First-principles data

formula	space group	theory	formation energy [eV per atom]
Fe2LuO4	Pm, No. 6	r2SCAN+U	-2.41